Relaxed structures from a DFT study of Ge on Ga's site at the As core of the Lomer edge dislocation in GaAs (F-43m)

They can include metastable forms and reference structures, such as a clean host or a free molecule. Learned potentials proposed many of the starting structures, and made any amorphous part.

The defect in the dipole's cell (As280Ga279Ge, charge +1, net moment 0.3 μB), relaxed in r2SCAN:
560
Lattice="19.9079 -20.1493 -2.0116 19.9108 20.1493 1.9971 0 0 16.0337" pbc="T T T"
Ga 19.96 -18.001 -0.009
As 22.051 -16.564 -0.011
As 18.086 -16.505 -0.01
Ga 20.445 -12.251 -0.01
Ga 24.434 -12.287 -0.012
Ga 16.548 -12.145 -0.009
Ga 12.633 -11.983 -0.007
As 26.512 -10.887 -0.013
As 18.533 -10.757 -0.009
As 22.456 -10.814 -0.011
As 10.617 -10.676 -0.006
As 14.639 -10.681 -0.009
Ga 8.628 -6.678 -0.003
Ga 12.598 -6.679 -0.008
Ga 16.5 -6.568 -0.009
Ga 20.367 -6.482 -0.011
Ga 24.373 -6.476 -0.013
Ga 28.453 -6.388 -0.004
Ga 32.602 -6.388 -0.005
As 10.616 -5.365 -0.005
As 6.725 -5.227 -0.003
As 14.505 -5.227 -0.007
As 18.354 -5.039 -0.008
As 22.312 -5.03 -0.009
As 26.342 -4.976 -0.007
As 34.712 -4.977 -0.01
As 30.527 -4.882 0.003
Ga 9.394 -1.241 -0.006
Ga 11.826 -1.243 -0.005
Ga 5.556 -0.824 -0.004
Ga 15.669 -0.824 -0.008
Ga 1.553 -0.742 -0.004
Ga 19.679 -0.743 -0.009
Ga 23.706 -0.697 -0.013
Ga 37.348 -0.695 -0.019
Ga 27.762 -0.605 -0.015
Ga 33.295 -0.603 -0.019
As 19.571 -19.4 1.997
Ga 18.299 -15.093 1.996
Ga 22.263 -15.142 1.994
As 20.334 -13.672 1.994
As 24.35 -13.739 1.993
As 16.478 -13.521 1.996
Ga 18.533 -9.365 1.995
Ga 22.456 -9.371 1.994
Ga 26.496 -9.401 1.993
Ga 10.616 -9.335 1.998
Ga 14.63 -9.336 1.995
As 8.608 -8.018 2.001
As 12.626 -8.019 1.997
As 16.58 -7.935 1.996
As 20.471 -7.903 1.995
As 24.462 -7.932 1.994
As 28.507 -7.887 1.993
Ga 10.607 -4.037 1.999
Ga 6.844 -3.869 2.002
Ga 14.377 -3.869 1.997
Ga 18.143 -3.63 1.996
Ga 22.092 -3.602 1.995
Ga 26.133 -3.521 1.994
Ga 34.922 -3.521 1.991
Ge 30.53 -3.283 1.992
As 8.789 -2.515 1.998
As 12.433 -2.517 2.002
As 5.128 -2.214 2.001
As 16.099 -2.213 1.998
As 20.023 -2.146 1.997
As 24 -2.112 1.996
As 37.053 -2.111 1.989
As 28.068 -1.994 1.994
As 32.989 -1.992 1.991
Ga 8.187 1.909 2
Ga 13.038 1.907 2.001
Ga 4.061 2.098 2.001
Ga 17.169 2.096 1.998
Ga 21.183 2.146 1.997
Ga 25.116 2.215 1.996
Ga 35.94 2.217 1.988
Ga 28.796 2.671 1.993
Ga 32.26 2.672 1.991
As 10.615 3.105 2
As 6.245 3.466 1.999
As 14.985 3.461 2.001
As 19.09 3.581 2
As 23.058 3.642 1.998
As 26.773 3.927 1.994
As 34.282 3.928 1.99
As 30.527 4.271 1.992
Ga 8.602 7.717 2
Ga 12.634 7.716 2
Ga 16.708 7.86 2
Ga 20.699 7.896 1.999
Ga 24.596 8.003 1.996
Ga 28.512 8.166 1.993
As 10.618 9.241 1.999
As 14.632 9.26 1.998
As 18.687 9.331 1.999
As 22.61 9.39 1.997
As 26.506 9.468 1.995
Ga 24.641 13.58 1.996
Ga 16.773 13.673 1.996
Ga 20.776 13.666 1.997
As 18.832 15.119 1.997
As 22.788 15.108 1.996
Ga 19.958 -18.001 4.002
As 22.05 -16.564 3.999
As 18.085 -16.505 4.002
Ga 20.444 -12.251 3.999
Ga 24.434 -12.287 3.998
Ga 16.548 -12.145 4
Ga 12.633 -11.983 4.001
As 26.512 -10.887 3.999
As 18.533 -10.757 4
As 22.456 -10.815 3.998
As 10.617 -10.676 4.003
As 14.639 -10.681 4
Ga 8.628 -6.678 4.006
Ga 12.598 -6.679 4.001
Ga 16.5 -6.568 4
Ga 20.367 -6.482 4
Ga 24.373 -6.475 4
Ga 28.452 -6.388 3.99
Ga 32.602 -6.388 3.989
As 10.616 -5.365 4.004
As 6.725 -5.227 4.007
As 14.505 -5.227 4.002
As 18.354 -5.039 4
As 22.312 -5.03 3.999
As 26.342 -4.976 3.995
As 34.711 -4.977 3.992
As 30.527 -4.882 3.981
Ga 9.394 -1.241 4.005
Ga 11.826 -1.244 4.007
Ga 5.556 -0.824 4.007
Ga 15.669 -0.824 4.003
Ga 1.553 -0.742 4.009
Ga 19.679 -0.743 4.003
Ga 23.706 -0.697 4.004
Ga 37.348 -0.695 3.997
Ga 27.762 -0.604 4.003
Ga 33.295 -0.603 4
As 7.75 0.528 4.004
As 13.477 0.524 4.006
As 3.684 0.696 4.006
As 17.546 0.694 4.004
As 21.571 0.748 4.003
As 25.588 0.834 4.007
As 35.467 0.836 4
As 29.28 1.327 3.993
As 31.776 1.328 3.992
Ga 10.616 4.633 4.005
Ga 6.406 4.909 4.005
Ga 14.824 4.906 4.005
Ga 18.878 5.004 4.004
Ga 22.845 5.055 4.003
Ga 26.681 5.3 3.998
Ga 34.375 5.301 3.994
Ga 30.528 5.571 3.995
As 8.584 6.212 4.004
As 12.65 6.212 4.005
As 16.791 6.406 4.005
As 20.809 6.474 4.004
As 24.667 6.627 4
As 28.518 6.833 3.997
As 32.537 6.833 3.994
Ga 10.619 10.741 4.004
Ga 14.649 10.747 4.004
Ga 18.688 10.776 4.004
Ga 22.61 10.783 4.002
Ga 26.513 10.813 4
As 16.682 12.215 4.003
As 20.672 12.244 4.002
As 24.563 12.213 4.001
As 12.637 12.262 4.004
Ga 19.052 16.548 4.001
Ga 22.995 16.518 4.001
As 21.118 18.004 3.999
As 19.557 -19.404 6.004
Ga 18.298 -15.093 6.006
Ga 22.262 -15.142 6.003
As 20.333 -13.672 6.004
As 24.35 -13.739 6.002
As 16.477 -13.521 6.004
Ga 18.533 -9.365 6.004
Ga 22.457 -9.371 6.003
Ga 26.501 -9.396 6.003
Ga 10.616 -9.335 6.007
Ga 14.63 -9.337 6.004
As 8.608 -8.018 6.01
As 12.626 -8.019 6.006
As 16.58 -7.935 6.005
As 20.471 -7.903 6.004
As 24.463 -7.933 6.004
As 28.51 -7.876 6.001
Ga 10.608 -4.034 6.008
Ga 6.839 -3.866 6.012
Ga 14.384 -3.866 6.006
Ga 18.159 -3.628 6.005
Ga 22.128 -3.599 6.003
Ga 26.217 -3.522 6
Ga 34.838 -3.522 5.998
Ga 30.528 -3.356 5.98
As 8.787 -2.517 6.007
As 12.436 -2.518 6.012
As 5.118 -2.215 6.01
As 16.109 -2.215 6.007
As 20.045 -2.148 6.005
As 24.053 -2.118 6.003
As 36.999 -2.118 5.997
As 28.213 -2.021 5.992
As 32.841 -2.021 5.989
Ga 8.186 1.909 6.009
Ga 13.038 1.907 6.01
Ga 4.06 2.098 6.011
Ga 17.17 2.096 6.008
Ga 21.184 2.146 6.008
Ga 25.115 2.214 6.012
Ga 35.94 2.216 6.004
Ga 28.795 2.671 5.995
Ga 32.261 2.672 5.993
As 10.615 3.105 6.009
As 6.245 3.466 6.009
As 14.985 3.461 6.011
As 19.091 3.581 6.009
As 23.059 3.642 6.01
As 26.772 3.927 6.002
As 34.283 3.928 5.998
As 30.527 4.27 5.998
Ga 8.602 7.717 6.009
Ga 12.634 7.717 6.009
Ga 16.708 7.86 6.01
Ga 20.699 7.895 6.008
Ga 24.596 8.003 6.005
Ga 28.512 8.166 6.001
As 10.618 9.241 6.01
As 14.632 9.261 6.01
As 18.687 9.331 6.009
As 22.61 9.39 6.006
As 26.506 9.468 6.004
Ga 24.642 13.58 6.006
Ga 16.773 13.673 6.01
Ga 20.776 13.666 6.007
As 18.832 15.119 6.005
As 22.788 15.108 6.005
Ga 19.952 -18.004 8.008
As 22.046 -16.566 8.006
As 18.076 -16.512 8.007
Ga 24.435 -12.285 8.006
Ga 20.445 -12.249 8.007
Ga 16.547 -12.145 8.008
Ga 12.632 -11.983 8.01
As 26.513 -10.885 8.007
As 18.533 -10.757 8.008
As 22.457 -10.814 8.007
As 10.617 -10.676 8.012
As 14.639 -10.681 8.009
Ga 8.627 -6.677 8.014
Ga 12.599 -6.678 8.009
Ga 16.502 -6.567 8.008
Ga 20.371 -6.48 8.008
Ga 24.38 -6.471 8.006
Ga 28.47 -6.375 8.003
Ga 32.584 -6.376 8.003
As 10.616 -5.365 8.012
As 6.723 -5.227 8.015
As 14.506 -5.227 8.011
As 18.358 -5.039 8.009
As 22.319 -5.029 8.008
As 26.356 -4.976 8.005
As 34.697 -4.976 8.003
As 30.527 -4.85 7.994
Ga 9.393 -1.241 8.012
Ga 11.827 -1.243 8.014
Ga 5.55 -0.824 8.014
Ga 15.675 -0.824 8.011
Ga 1.541 -0.744 8.015
Ga 19.691 -0.744 8.01
Ga 23.728 -0.7 8.008
Ga 37.326 -0.699 8.002
Ga 27.821 -0.626 8.004
Ga 33.235 -0.625 8.001
As 7.747 0.526 8.012
As 13.48 0.523 8.015
As 3.677 0.694 8.014
As 17.553 0.692 8.012
As 21.585 0.744 8.01
As 25.621 0.817 8.007
As 35.434 0.818 8
As 29.284 1.339 8.004
As 31.772 1.34 8.002
Ga 10.616 4.633 8.014
Ga 6.406 4.909 8.013
Ga 14.825 4.906 8.014
Ga 18.879 5.004 8.013
Ga 22.846 5.054 8.013
Ga 26.682 5.3 8.006
Ga 34.373 5.301 8.002
Ga 30.528 5.57 8.003
As 8.584 6.213 8.014
As 12.65 6.212 8.014
As 16.791 6.406 8.014
As 20.81 6.474 8.014
As 24.668 6.627 8.009
As 28.519 6.833 8.006
As 32.536 6.833 8.003
Ga 10.619 10.749 8.011
Ga 14.644 10.752 8.013
Ga 18.687 10.776 8.013
Ga 22.61 10.783 8.011
Ga 26.513 10.813 8.009
As 16.682 12.215 8.013
As 20.671 12.243 8.011
As 24.563 12.212 8.01
As 12.635 12.273 8.012
Ga 22.98 16.52 8.009
Ga 19.016 16.55 8.009
As 21.096 18.001 8.008
As 19.557 -19.404 10.012
Ga 18.297 -15.094 10.008
Ga 22.262 -15.142 10.009
As 20.333 -13.672 10.009
As 24.35 -13.739 10.009
As 16.477 -13.522 10.012
Ga 18.535 -9.364 10.012
Ga 22.459 -9.369 10.01
Ga 26.504 -9.393 10.01
Ga 30.526 -9.399 10.009
Ga 10.616 -9.334 10.016
Ga 14.631 -9.336 10.012
As 8.608 -8.018 10.018
As 12.626 -8.019 10.014
As 16.581 -7.935 10.013
As 20.473 -7.902 10.012
As 24.466 -7.93 10.01
As 28.514 -7.872 10.01
Ga 10.608 -4.034 10.016
Ga 6.838 -3.866 10.019
Ga 14.385 -3.866 10.013
Ga 18.161 -3.628 10.013
Ga 22.132 -3.598 10.012
Ga 26.222 -3.521 10.01
Ga 34.833 -3.522 10.008
Ga 30.528 -3.362 10.009
As 8.786 -2.517 10.015
As 12.437 -2.518 10.019
As 5.116 -2.216 10.018
As 16.111 -2.215 10.015
As 20.048 -2.149 10.014
As 24.058 -2.118 10.012
As 36.994 -2.118 10.006
As 28.223 -2.025 10.01
As 32.831 -2.025 10.008
Ga 8.184 1.908 10.017
Ga 13.04 1.906 10.018
Ga 4.056 2.097 10.018
Ga 17.174 2.095 10.015
Ga 21.19 2.144 10.014
Ga 25.13 2.202 10.013
Ga 35.926 2.204 10.005
Ga 28.794 2.675 10.01
Ga 32.261 2.676 10.008
As 10.615 3.104 10.017
As 6.243 3.465 10.017
As 14.987 3.461 10.018
As 19.095 3.579 10.017
As 23.068 3.635 10.015
As 26.772 3.928 10.011
As 34.283 3.929 10.007
As 30.527 4.273 10.009
Ga 8.603 7.719 10.017
Ga 12.632 7.719 10.017
Ga 16.707 7.861 10.018
Ga 20.698 7.897 10.016
Ga 24.597 8.003 10.013
Ga 28.513 8.166 10.01
As 10.618 9.245 10.017
As 14.63 9.263 10.018
As 18.686 9.332 10.017
As 22.61 9.39 10.015
As 26.506 9.468 10.013
Ga 24.639 13.581 10.014
Ga 16.766 13.678 10.016
Ga 20.771 13.668 10.015
As 18.825 15.12 10.014
As 22.784 15.108 10.013
Ga 19.958 -18.002 12.013
As 22.05 -16.565 12.013
As 18.085 -16.505 12.012
Ga 20.444 -12.251 12.014
Ga 24.435 -12.285 12.013
Ga 16.548 -12.145 12.016
Ga 12.633 -11.983 12.018
As 26.513 -10.885 12.012
As 18.533 -10.757 12.015
As 22.456 -10.815 12.013
As 10.617 -10.676 12.02
As 14.639 -10.681 12.016
Ga 8.627 -6.677 12.022
Ga 12.599 -6.677 12.017
Ga 16.502 -6.567 12.016
Ga 20.371 -6.48 12.015
Ga 24.38 -6.471 12.015
Ga 28.471 -6.376 12.016
Ga 32.584 -6.376 12.015
As 10.616 -5.365 12.02
As 6.723 -5.227 12.023
As 14.506 -5.226 12.018
As 18.358 -5.039 12.017
As 22.319 -5.029 12.016
As 26.356 -4.976 12.015
As 34.697 -4.976 12.013
As 30.527 -4.85 12.024
Ga 9.393 -1.241 12.02
Ga 11.827 -1.243 12.021
Ga 5.551 -0.824 12.022
Ga 15.675 -0.824 12.018
Ga 1.541 -0.744 12.023
Ga 19.691 -0.744 12.017
Ga 23.728 -0.7 12.016
Ga 37.326 -0.699 12.01
Ga 27.821 -0.626 12.017
Ga 33.235 -0.625 12.014
As 7.747 0.526 12.02
As 13.48 0.523 12.023
As 3.677 0.694 12.022
As 17.553 0.692 12.02
As 21.585 0.744 12.018
As 25.621 0.817 12.018
As 35.434 0.818 12.011
As 29.284 1.339 12.015
As 31.772 1.34 12.014
Ga 10.616 4.633 12.021
Ga 6.407 4.91 12.02
Ga 14.824 4.906 12.021
Ga 18.879 5.004 12.02
Ga 22.846 5.054 12.016
Ga 26.682 5.3 12.016
Ga 34.373 5.301 12.012
Ga 30.528 5.569 12.015
As 8.584 6.213 12.021
As 12.649 6.212 12.021
As 16.791 6.405 12.021
As 20.81 6.473 12.019
As 24.668 6.626 12.017
As 28.519 6.832 12.015
As 32.536 6.833 12.012
Ga 14.641 10.756 12.021
Ga 18.685 10.778 12.02
Ga 22.608 10.784 12.018
Ga 26.512 10.813 12.017
As 16.678 12.218 12.02
As 20.669 12.245 12.019
As 24.562 12.213 12.017
As 12.631 12.277 12.021
Ga 22.978 16.52 12.017
Ga 19.012 16.551 12.018
As 21.093 18 12.016
As 19.57 -19.4 14.019
Ga 18.299 -15.093 14.018
Ga 22.263 -15.142 14.018
As 20.334 -13.672 14.018
As 24.35 -13.739 14.017
As 16.478 -13.521 14.021
Ga 18.533 -9.365 14.019
Ga 22.456 -9.371 14.017
Ga 26.501 -9.397 14.017
Ga 10.616 -9.335 14.024
Ga 14.63 -9.336 14.02
As 8.608 -8.019 14.026
As 12.626 -8.019 14.021
As 16.58 -7.935 14.02
As 20.471 -7.903 14.019
As 24.463 -7.933 14.017
As 28.51 -7.876 14.018
Ga 10.608 -4.034 14.024
Ga 6.839 -3.866 14.027
Ga 14.384 -3.866 14.021
Ga 18.159 -3.628 14.021
Ga 22.128 -3.599 14.02
Ga 26.217 -3.522 14.021
Ga 34.838 -3.522 14.018
Ga 30.529 -3.356 14.038
As 8.787 -2.516 14.023
As 12.437 -2.518 14.027
As 5.118 -2.215 14.026
As 16.109 -2.215 14.023
As 20.045 -2.148 14.022
As 24.053 -2.118 14.021
As 36.999 -2.118 14.015
As 28.214 -2.021 14.03
As 32.841 -2.02 14.027
Ga 8.186 1.908 14.024
Ga 13.038 1.907 14.025
Ga 4.06 2.098 14.025
Ga 17.17 2.096 14.022
Ga 21.184 2.145 14.02
Ga 25.115 2.214 14.014
Ga 35.94 2.216 14.006
Ga 28.795 2.671 14.025
Ga 32.261 2.672 14.023
As 10.615 3.105 14.025
As 6.245 3.466 14.024
As 14.985 3.461 14.026
As 19.091 3.581 14.024
As 23.058 3.642 14.019
As 26.772 3.927 14.02
As 34.283 3.928 14.016
As 30.527 4.27 14.02
Ga 8.603 7.719 14.025
Ga 12.632 7.719 14.025
Ga 16.707 7.861 14.024
Ga 20.699 7.895 14.023
Ga 24.596 8.003 14.021
Ga 28.512 8.166 14.019
As 10.618 9.245 14.025
As 14.63 9.263 14.023
As 18.687 9.331 14.024
As 22.61 9.39 14.022
As 26.506 9.468 14.02
Ga 24.639 13.581 14.021
Ga 16.766 13.678 14.024
Ga 20.771 13.668 14.023
As 18.825 15.119 14.022
As 22.784 15.108 14.021
As 7.75 0.528 16.028
As 13.477 0.524 16.031
As 3.684 0.696 16.03
As 17.546 0.693 16.027
As 21.571 0.748 16.025
As 25.588 0.834 16.019
As 35.467 0.836 16.011
As 29.28 1.326 16.026
As 31.776 1.328 16.025
Ga 10.616 4.633 16.029
Ga 6.407 4.909 16.029
Ga 14.824 4.906 16.029
Ga 18.878 5.004 16.028
Ga 22.845 5.055 16.025
Ga 26.681 5.3 16.024
Ga 34.375 5.301 16.019
Ga 30.528 5.571 16.022
As 8.584 6.213 16.029
As 12.65 6.212 16.029
As 16.791 6.406 16.029
As 20.809 6.474 16.028
As 24.667 6.627 16.025
As 28.518 6.832 16.023
As 32.537 6.833 16.02
Ga 10.619 10.749 16.031
Ga 14.644 10.752 16.028
Ga 18.687 10.776 16.027
Ga 22.609 10.783 16.026
Ga 26.513 10.813 16.025
As 16.682 12.215 16.026
As 20.671 12.243 16.026
As 24.563 12.212 16.025
As 12.635 12.272 16.029
Ga 22.98 16.52 16.025
Ga 19.016 16.55 16.027
As 21.096 18.001 16.025
